DFT results

When NaTiSbO5 [Cc] is calculated with r2SCAN, the cell volume per atom is 13.3 Å^3/atom.